Calculated properties

scalar-relativistic LDA run on isolated neutral Rb–Y diatomic system, lowest electronic state found, relative to the separate atoms (remark: not checked against measurements) finished: pair potential V(r) at r = 2.2 Å = 2.330 eV, pair potential V(r) at r = 2.4 Å = 0.972 eV, pair potential V(r) at r = 2.6 Å = 0.286 eV, pair potential V(r) at r = 2.8 Å = -0.089 eV, pair potential V(r) at r = 3 Å = -0.296 eV, pair potential V(r) at r = 3.25 Å = -0.402 eV
transition-state theory on optB88-vdW//r2SCAN+rVV10 run on bare TiN(100) slab, reaction MoF6 → MoF5* + F* at a full inhibitor layer of acetic acid (bound by AcOH → C2H3O2* + ½ H2; 5.6 per nm²), 1.78 nm² cell, gas at 10 Pa (remark: not checked against measurements; each molecule is taken to wait as the bound ion; from a constrained structure, not a true saddle; its electronic state is in doubt; other bonds change too; the adsorbed precursor is ionized, so this holds only at about one per cell; the inhibitors move aside, over an unknown barrier; the product can fall back, so it assumes a further step that takes 1 s; the top may be a constrained point on the way into the layer; with estimated vibrations) finished: log10 of net reaction events per site per second at 250 °C, disregarding competing reactions = -3.0, log10 of net reaction events per site per second at 400 °C, disregarding competing reactions = -2.3, log10 of net reaction events per site per second at 550 °C, disregarding competing reactions = -4.0